Simulation summary

bare Ru(0001), reaction Hthd → C11H19O2* + H* (by C-H scission; Hthd = 2,2,6,6-tetramethyl-3,5-heptanedione (enol)), 1.57 nm² cell, gas at 10 Pa
functional: transition-state theory on r²SCAN+rVV10
remark: this method missed its lab check on sticking probabilities
Arrhenius activation energy of the reaction from the adsorbed state (250 °C): 0.39 eV
log10 of the prefactor of the reaction from the adsorbed state in s⁻¹ (250 °C): 13.1
log10 of the rate constant of the reaction from the adsorbed state in s⁻¹ (250 °C): 9.4
log10 of the reverse rate constant in s⁻¹ (250 °C): 7.2
log10 of the reaction probability per collision (250 °C): 0.0

a-SiO2 slab with 4.1 surface OH per nm², reaction Mo(CO)6 → Mo(CO)5* + CO at a full inhibitor layer of acetic acid (bound by AcOH + OH* → C2H3O2* + H2O; 3.4 per nm²), less one molecule per cell,, surface cell area 1.45 nm², p = 10 Pa
functional: transition-state theory on ωB97M-V//r²SCAN+rVV10
remark: not checked against measurements; one patch of a glass that a learned potential made; the slab has a lower form; with estimated vibrations
Arrhenius activation energy of the reaction from the adsorbed state (250 °C): 1.24 eV
log10 of the rate constant of the reaction from the adsorbed state in s⁻¹ (250 °C): 1.2
log10 of the reverse rate constant in s⁻¹ (250 °C): 9.1
Arrhenius activation energy of desorption of the gaseous product (250 °C): 0.12 eV
log10 of the rate constant of desorption of the gaseous product in s⁻¹ (250 °C): 12.4
log10 of the reaction probability per collision (250 °C): -9.8

amorphous Si3N4 with 4.3 NH2 and 4.3 NH per nm², reaction N-H* + RuCp2 → N-Ru(C5H5)* + CpH (RuCp2 = bis(cyclopentadienyl)ruthenium) at a full inhibitor layer of butanal (bound by butanal → C4H8O*; 0.9 per nm²), 1.16 nm² cell, gas at 10 Pa
functional: transition-state theory on optB88-vdW//r²SCAN+rVV10
remark: not checked against measurements; its edge-sharing tetrahedra may be unusually reactive; one patch of a glass that a learned potential made; the slab has a lower form; with estimated vibrations
Arrhenius activation energy of the reaction from the adsorbed state (250 °C): 2.26 eV
log10 of the rate constant of the reaction from the adsorbed state in s⁻¹ (250 °C): -10.0
log10 of the reverse rate constant in s⁻¹ (250 °C): 7.5
Arrhenius activation energy of desorption of the gaseous product (250 °C): 1.13 eV
log10 of the rate constant of desorption of the gaseous product in s⁻¹ (250 °C): 7.5
log10 of the reaction probability per collision (250 °C): -17.5

bare TiN(100), reaction [CH3O]* + Mo(NtBu)2(NMe2)2 → NMe2* + [CH3O]Mo(NtBu)2(NMe2) (Mo(NtBu)2(NMe2)2 = bis(tert-butylimido)bis(dimethylamido)molybdenum) at a full inhibitor layer of trimethoxy(propyl)silane (bound by Si(nPr)(OMe)3 → SiC5H13O2* + CH3O*; 1.7 per nm²), less one molecule per cell,, 1.78 nm² cell, gas at 10 Pa
functional: transition-state theory on r²SCAN+rVV10
remark: not checked against measurements; from a constrained structure, not a true saddle; the constraint may raise the top; the products lie above the transition state; with estimated vibrations
Arrhenius activation energy of the reaction from the adsorbed state (250 °C): 1.29 eV
log10 of the prefactor of the reaction from the adsorbed state in s⁻¹ (250 °C): 13.1
log10 of the rate constant of the reaction from the adsorbed state in s⁻¹ (250 °C): 0.6
log10 of the reaction probability per collision (250 °C): -11.2

bare Cu(111), reaction [C5H7O2]* + Hf(NMe2)4 → NMe2* + [C5H7O2]Hf(NMe2)3* (Hf(NMe2)4 = tetrakis(dimethylamido)hafnium) at a full inhibitor layer of acetylacetone (enol) (bound by Hacac → C5H7O2* + ½ H2; 2.7 per nm²), 1.48 nm² cell, gas at 10 Pa
functional: transition-state theory on rev-vdW-DF2//r²SCAN+rVV10
remark: not checked against measurements; an unconfirmed saddle; includes a rearrangement of the surface; with estimated vibrations
Arrhenius activation energy of the reaction from the adsorbed state (250 °C): 0.85 eV
log10 of the rate constant of the reaction from the adsorbed state in s⁻¹ (250 °C): 4.9
log10 of the forward rate per site in s⁻¹, ignoring the reverse reaction (250 °C): -3.3

clean (110) surface of tungsten, reaction Mo(CO)6 → Mo(CO)5* + CO* at a full inhibitor layer of octylphosphonic acid (bound by OctPO3H2 → PC8H18O3* + ½ H2; 5.4 per nm²), less one molecule per cell,, surface cell area 1.48 nm², p = 10 Pa
functional: transition-state theory on r²SCAN+rVV10
remark: not checked against measurements; from a constrained structure, not a true saddle; the inhibitors move aside, over an unknown barrier; the reference layer relaxed to a lower form; the top may be a constrained point on the way into the layer; with estimated vibrations
Arrhenius activation energy of the reaction from the adsorbed state (250 °C): 4.15 eV
log10 of the prefactor of the reaction from the adsorbed state in s⁻¹ (250 °C): 12.1
log10 of the rate constant of the reaction from the adsorbed state in s⁻¹ (250 °C): -27.9
log10 of the reaction probability per collision (250 °C): -40.2

a-HfO2 slab with 6.7 surface OH per nm², reaction OH* + benzotriazole → C6H4N3* + H2O, surface cell area 1.19 nm², p = 10 Pa
functional: transition-state theory on HSE06-D3(BJ)//r²SCAN+rVV10
remark: r2SCAN+rVV10 missed its lab check on sticking probabilities; a lower path may exist; one patch of a glass that a learned potential made; other bonds change too
Arrhenius activation energy of the reaction from the adsorbed state (250 °C): 0.32 eV
log10 of the rate constant of the reaction from the adsorbed state in s⁻¹ (250 °C): 10.2
log10 of the reverse rate constant in s⁻¹ (250 °C): 12.9
log10 of the forward rate per site in s⁻¹, ignoring the reverse reaction (250 °C): 4.3

a-Al2O3 slab with 7.2 surface OH per nm², reaction [C5H7O2]* + Mo(C6H6)2 → [C5H7O2]Mo(C6H6)* + C6H6 at a full inhibitor layer of acetylacetone (enol) (bound by Hacac + OH* → C5H7O2* + H2O; 3.6 per nm²), less one molecule per cell,, surface cell area 1.11 nm², p = 10 Pa
functional: transition-state theory on rev-vdW-DF2//r²SCAN+rVV10
remark: not checked against measurements; a lower path may exist; an unconfirmed saddle; one patch of a glass that a learned potential made; the slab has a lower form; with estimated vibrations
Arrhenius activation energy of the reaction from the adsorbed state (250 °C): 2.30 eV
log10 of the rate constant of the reaction from the adsorbed state in s⁻¹ (250 °C): -8.7
log10 of the reverse rate constant in s⁻¹ (250 °C): 0.7